Simulation summary

formula, symmetry, case, method, remark, result
aqueous B-O scission with F⁻ as the etching species (B(OH)2-OB(OH)2 cluster for B2O3), -, "microsolvated by 3 extra waters, 1 mol/L etchant, associative route", ωB97M-V/C-PCM//B3LYP-D4, this method missed its lab check, "ΔG of the reactant complex vs. separated reactants (25 °C) 3.3 kJ mol⁻¹; ΔG_TS1 relative to the sum of the isolated reactants (B–F bond making, T = 25 °C) 30.2 kJ mol⁻¹; free energy of the adduct intermediate relative to the isolated reactants at 25 °C -3.2 kJ mol⁻¹; Gibbs free energy change ΔG on going from the separated reactants to the second TS (B–O scission) at 25 °C 64.1 kJ mol⁻¹; Gibbs free energy of the product complex relative to the separated reactants at 25 °C -0.2 kJ mol⁻¹"
monoclinic ZrO2, P21/c, Ti dopant on a Zr site, r²SCAN with HSE06 band edges, this method missed its lab check on levels, zero-phonon line energy E_ZPL for capture of a hole by the defect with charge -1 4.03 eV; Franck–Condon shift for hole capture at charge -1 0.86 eV; average phonon energy ⟨ħω⟩ for hole trapping at a defect of charge -1 74 meV; Huang–Rhys factor (lower bound) for hole capture in the -1 charge state 11.6; classical barrier for nonradiative hole capture in charge state -1 2.94 eV; free-to-bound emission linewidth at room temperature (hole capture in charge state -1) 0.63 eV
NaCl-type GaN with 4.17% Ca and 4.17% Ti substitution on the cation sublattice, -, "fully relaxed Ga44Ca2Ti2N48 supercell, one special quasi-random structure", DFT-LDA, not checked against measurements, lattice parameter a 4.213 Å
gas-phase reaction GeCl3(NEt2) → GeCl2(NEt2) + Cl, -, -, a collision-limit estimate on r²SCAN-D4//PBE0-D3(BJ), not checked against measurements, "upper-bound log10 k(p→∞) at 200 °C, with k in s⁻¹ -21.2; upper-bound log10 k(p→∞) at 300 °C, with k in s⁻¹ -14.5; upper-bound log10 k(p→∞) at 400 °C, with k in s⁻¹ -9.8"
"TiO2:Sc,Cl (rutile, 1 Sc_Ti + 1 Cl_O in 8 f.u.)", -, "lowest-energy arrangement identified, zero stress, space group Cm (No. 8), axes of the ideal rutile cell with a ≤ b", r²SCAN+rVV10, not checked against measurements, lattice parameter a 4.705 Å; b 4.709 Å; c-axis lattice constant 3.021 Å; volume per f.u. 33.39 Å³; largest absolute difference between a cell angle and 90° 3.9 deg
CH3O adlayer on the Si-terminated ZrSi2(021) surface (c < a < b), -, slab cell with a surface area of 0.92 nm², RPBE//rev-vdW-DF2, not checked against measurements; the surface itself rearranges, "E_f/adsorbate (mean) at 6.6 per nm², gas references CH4, H2O and H2 0.70 eV; E_f/adsorbate (mean) at 7.6 per nm², gas references CH4, H2O and H2 0.78 eV; E_f/adsorbate (mean) at 8.7 per nm², gas references CH4, H2O and H2 0.89 eV; E_f/adsorbate (mean) at 9.8 per nm², gas references CH4, H2O and H2 0.98 eV; E_f/adsorbate (mean) at 10.9 per nm², gas references CH4, H2O and H2 1.17 eV"
a-InGaZnO4 obtained at a quenching rate of 270 K ps⁻¹, -, "O atom (bonded to 1 In and 3 Zn; 2.80 Å from the defect) at an O vacancy holding two H (charge 0; as two H on metals; the missing O was bonded to 2 In and 2 Zn; nearest metals Zn at 1.8 Å, Zn at 2.0 Å, In at 2.2 Å, Ga at 3.4 Å and Ga at 3.5 Å)", r2SCAN meta-GGA, "such values missed their lab check; a learned potential made the glass; includes a lasting rearrangement of the glass; the sign means little, as η is near 1", ¹⁷O quadrupole coupling constant (C_Q) -1.20 MHz; asymmetry ηQ of the quadrupole coupling tensor 0.97
4H-SiC, P63mc, "P on C's site next to interstitial N, in its lowest form at each charge", HSE06 hybrid DFT, the pair may not be bound; not checked against measurements, "lowest principal value of the defect elastic dipole, q = +2, Fermi energy at the valence-band maximum (expansion positive) 1.6 eV; intermediate principal value of the elastic dipole tensor (positive = expansive) for charge state +2, Fermi level at the VBM 29.1 eV; highest principal component of the elastic dipole tensor, P_max (charge state +2, Fermi level at the valence band maximum, positive for expansion of the host) 47.9 eV"
"hydroxylated monoclinic HfO2(-111), with 2.3 terminal OH and 2.3 bridging OH per nm²", -, "C atom (bonded to 2 C and S) of intact adsorbed PhSH, coverage 0.76 per nm²", r²SCAN ΔSCF on r²SCAN+rVV10 geometries, not checked against measurements, core-level C 1s binding-energy shift (relative to C bonded to 2 C and S in gaseous PhSH) -0.76 eV; initial-state part of the C 1s shift (relative to C bonded to 2 C and S in gaseous PhSH) 0.37 eV; final-state (screening) part of the C 1s shift (relative to C bonded to 2 C and S in gaseous PhSH) -1.13 eV
the reaction SiHCH3* → CH3* + SiH* on Ru/Si-terminated CsCl-type RuSi(110), -, -, harmonic transition-state theory on rev-vdW-DF2, this method missed its lab check on barriers, "log10 kf(200 °C) in s⁻¹ 0.6; log10 kf(300 °C) in s⁻¹ 2.7; log10 kf(400 °C) in s⁻¹ 4.2; common logarithm of the rate constant of the back reaction in s⁻¹ per site, at 300 °C and unit coverages 9.6"
the reaction CCCCHO* → CCCCO* + H* on Mo(110), -, -, harmonic transition-state theory on RPBE//rev-vdW-DF2, -, "log10 kf(200 °C) in s⁻¹ 2.6; log10 kf(300 °C) in s⁻¹ 4.6; log10 kf(400 °C) in s⁻¹ 5.9; common logarithm of the rate constant of the back reaction in s⁻¹ per site, at 300 °C and unit coverages 5.1"
dimerized Si0.5Ge0.5(100)-(2×1) with all dimer atoms singly capped by hydrogen, -, "etch step (*Si)SiH3 + *Ge-H → *Si + *Ge + SiH4(g) (SiH4 leaving, with a neighbour's H; once the site has reacted with 2 H2), Si–H = 1.48/1.48/1.49 Å and Si–Si = 2.35 Å at the reacting Si before scission of its 2.35 Å bond, 1.22 nm² supercell", RPBE//r²SCAN+rVV10, r2SCAN+rVV10 missed its lab check on barriers; one random arrangement of the alloy, kinetic barrier 1.31 eV
splitting of a free SnH(NH2)2 molecule into neutral Sn(NH2)2 and H fragments, -, -, ωB97M-V//ωB97X-D3(BJ), not checked against measurements, D_0 1.05 eV
HfO2/SiO2/Si(001), -, Si atom (bonded to 1 H at 1.59 Å and 3 Si at 2.33 to 2.34 Å; bonded to the added H; 7.0 Å into the Si from the Si/SiO2 interface at the channel's upper face) at interstitial H (charge +1; 7.8 Å into the Si from the Si/SiO2 interface at the channel's lower face) in a stack, HSE06 ΔSCF, atoms' shifts narrowly missed their lab check; one small model of the interface; the frozen core made Si's shifts 12% too large in test molecules, Si 2p core-level shift relative to the mean binding energy inside defect-free Si 1.06 eV
sapphire (Al2O3), -, "defect pair of a N dopant on an O site and a N dopant on an O site, charge -1, spin 1/2, about C1 symmetry, nucleus: Al with 5 O at 1.87 to 2.01 Å and 1 N at 1.98 Å, 1.98 Å from the atom with the most spin", HSE06 hybrid DFT, -, N↑ − N↓ in the atom's Voronoi cell 0.009 electrons; Np↑ − Np↓ in the atom's PAW sphere 0.002 electrons; Nd↑ − Nd↓ in the atom's PAW sphere 0.002 electrons
Rh, Fm-3m, "freestanding (100) thin film (t = 0.76 nm), 4 layers of atoms, upper face decorated with ordered nitrogen adatoms (6.9 nm⁻²), J ∥ [011], T = 300 K", PBEsol on rescaled r²SCAN geometries, not checked against measurements, ballistic conductance per unit width at E − EF = -0.2 eV 13.3 G₀/nm; ballistic conductance per unit width at E − EF = -0.1 eV 14.5 G₀/nm; ballistic conductance per unit width at E − EF = +0.1 eV 11.9 G₀/nm; ballistic conductance per unit width at E − EF = +0.2 eV 12.9 G₀/nm
the gas-phase reaction Te(iPr)2 + HF → Te(iPr)F + C3H8, -, -, transition-state theory on CCSD(T)//PBE0-D3(BJ), not checked against measurements; the barrier from the reactants' complex may be much higher, "log10(k_obs/s⁻¹) under pseudo-first-order conditions, 100 Pa co-reactant, 200 °C -21.7; log10(k_obs/s⁻¹) under pseudo-first-order conditions, 100 Pa co-reactant, 300 °C -17.3; log10(k_obs/s⁻¹) under pseudo-first-order conditions, 100 Pa co-reactant, 400 °C -14.2"
reaction Ir(C2H4)2(Cp)* + H* → Ir(C2H4)2* + CpH* on Ir(111), -, -, optB88-vdW//rev-vdW-DF2, "the same calculation in rev-vdW-DF2 missed its lab check; the path may rise further; only an estimate, as no saddle converged", energy barrier measured from the isolated adsorbed reactants 1.28 eV
layer of I adatoms on the Al-terminated (110) face of gamma-phase TiAl, -, slab cell with a surface area of 1.37 nm², RPBE//rev-vdW-DF2, not checked against measurements; the surface itself rearranges; at best metastable in rev-vdW-DF2; lies above a mixture of thinner and denser layers in rev-vdW-DF2, "mean reaction energy per adsorbate for forming the adlayer from I2(g), at 5.8 nm⁻² -1.02 eV"
zinc-blende AlP, F-43m, "Sb dopant on a P site, with 1 × 10²⁰ cm⁻³ of charge-neutral defects", HSE06 (partly with r²SCAN force constants) + T-matrix and Boltzmann transport, the same calculation in r2SCAN missed its lab check, average inverse relaxation time for phonon-defect scattering at 1 THz (mass term only) 0.46 ns⁻¹; average inverse relaxation time for phonon-defect scattering at 1.5 THz (mass term only) 3.4 ns⁻¹; average inverse relaxation time for phonon-defect scattering at 2 THz (mass term only) 20 ns⁻¹; average inverse relaxation time for phonon-defect scattering at 3 THz (mass term only) 210 ns⁻¹; average inverse relaxation time for phonon-defect scattering at 4 THz (mass term only) 72 ns⁻¹; average inverse relaxation time for phonon-defect scattering at 6 THz (mass term only) 50 ns⁻¹
wurtzite GaN with 4.17% In on the cation sublattice, -, "fully relaxed Ga46In2N48 supercell, one special quasi-random structure", r²SCAN+rVV10, not checked against measurements, lattice parameter a 3.192 Å; c-axis lattice parameter 5.196 Å
GaN, -, "Ni interstitial, charge +1, spin 1/2, about Cs symmetry, nucleus: Ga with 4 N at 1.89 to 2.05 Å and 1 Ni at 2.42 Å, 2.42 Å from the atom with the most spin", HSE06 hybrid DFT, -, ⁶⁹Ga quadrupole coupling constant -26.4 MHz; asymmetry of the EFG tensor 0.80; N↑ − N↓ in the atom's Voronoi cell -0.003 electrons; s-orbital spin population in the atom's PAW sphere -0.001 electrons; Np↑ − Np↓ in the atom's PAW sphere -0.002 electrons; Nd↑ − Nd↓ in the atom's PAW sphere -0.001 electrons
a-InGaZnO (In:Ga:Zn = 2:1:2) with one O atom replaced by N, -, at an O site with original bond lengths of 1.82 and 1.85 Å (Ga–O) and 1.98 Å (Zn–O), HSE06 hybrid DFT, "a learned potential made the glass; not checked against measurements, and a related check on crystals missed; one site in one model", transition level (+/-) above Ev 1.61 eV
amorphous SiO2 with 4.1 OH per nm², -, "reaction O-[C3H9Si]* + Ru(acac)3 → O-Ru(acac)2* + [C3H9Si]acac (Ru(acac)3 = tris(acetylacetonato)ruthenium) at a full inhibitor layer of (dimethylamino)trimethylsilane (bound by SiMe3(NMe2) + H* → SiC3H9* + C2H7N; 2.8 per nm²), less one molecule per cell,, 1.45 nm² cell", rev-vdW-DF2//r²SCAN+rVV10, not checked against measurements; a higher saddle may lie on the way; one patch of a glass that a learned potential made; the slab has a lower form, TS energy relative to separated reactants 2.84 eV
isolated Sb atom on substrate-free 1T-TiS2 single layer with a cross-layer S vacancy pair on nearest-neighbour top and bottom sites, -, -, rev-vdW-DF2 on r²SCAN+rVV10 geometries, not checked against measurements; the empty opening is metastable, activation energy for penetration of the sheet from the site where it lands 1.12 eV
isolated He⁰–Co⁰ atom pair, -, lowest of the calculated electronic states, scalar-relativistic r²SCAN, -, energy separation of the two lowest-lying electronic configurations found at an internuclear distance of 1.2 Å 0.40 eV; energy separation of the two lowest-lying electronic configurations found at an internuclear distance of 1.3 Å 0.14 eV; energy separation of the two lowest-lying electronic configurations found at an internuclear distance of 1.4 Å 0.03 eV; energy separation of the two lowest-lying electronic configurations found at an internuclear distance of 1.5 Å 0.12 eV; energy separation of the two lowest-lying electronic configurations found at an internuclear distance of 1.6 Å 0.08 eV; energy separation of the two lowest-lying electronic configurations found at an internuclear distance of 1.8 Å 0.02 eV
amorphous In-Zn oxide (In:Zn = 1:2), -, "O atom (bonded to 1 In and 3 Zn; 3.82 Å from the defect) at interstitial H (charge +1; as a hydroxyl; nearest metals Zn at 2.5 Å, Zn at 2.6 Å, In at 2.6 Å, In at 2.6 Å and Zn at 2.8 Å)", r2SCAN meta-GGA, "not checked against measurements; a learned potential made the glass; without the cell's charged background, about 0.2 eV higher per unit of positive charge; with the core hole its sign may differ", initial-state O 1s core-level binding energy shift relative to the O average in the defect-free film -0.14 eV; initial-state chemical shift of the O 1s XPS binding energy from the same atom's defect-free value 0.14 eV
Tl, Fm-3m, relaxed using the r2SCAN functional, LAK + Boltzmann transport with a constant mean free path, not checked against measurements; the lattice has imaginary phonons at 295 K in one or more functionals, "transverse orbital magnetoresistance ratio averaged over three axes for field times mean free path of 100 T nm 0.50 %; transverse orbital magnetoresistance ratio averaged over three axes for field times mean free path of 1000 T nm 17 %; orbital Δρ/ρ (B ∥ I, three-axis average, Bℓ = 100 T nm) 0.35 %; orbital Δρ/ρ (B ∥ I, three-axis average, Bℓ = 1000 T nm) 8.7 %"
an interstitial N2 molecule in amorphous In-Ga-Zn oxide (In:Ga:Zn = 5:1:6), -, "at a site beside a void where it rests at charge 0 as an N2 molecule, with N bonded to no metal, and N bonded to In at 2.57 Å, Fermi level at the conduction band minimum, against N2 gas", DD-PBE0, a learned potential made the glass; not checked against measurements; without dispersion; one site in one model, defect formation energy E^f[X^q] for q = 0 1.48 eV
amorphous 1:3:2 indium-gallium-zinc oxide, -, "Ga atom (bonded to 4 O at 1.80 to 1.88 Å) (the higher in coupling of 2 such), quenched structure 4, no defects", r2SCAN meta-GGA, such values missed their lab check; a learned potential made the glass, ⁷¹Ga QCC (C_Q) 16.6 MHz; asymmetry ηQ of the quadrupole coupling tensor 0.69
Mo(NH2)Br3* → Mo(NH)Br3* + H* on the Mo/N-terminated β-Mo2N(001) surface, -, -, harmonic transition-state theory on RPBE//rev-vdW-DF2, the program warned about an electronic state, "common logarithm of the rate constant of the back reaction in s⁻¹ per site, at 300 °C and unit coverages 1.8"
gas-phase reaction WF5(SH) → WF5 + SH, -, -, PBE0-D3(BJ), -, d(W-S) to the leaving ligand in the reactant 2.353 Å; total bond order to the leaving ligand (Wiberg-Mayer analysis) 1.09; relaxed bond stiffness (inverse compliance) of the bond being cleaved 244 N/m; Bader fragment charge of the leaving ligand before dissociation -0.30 e; electronic dissociation energy to frozen fragments 333 kJ mol⁻¹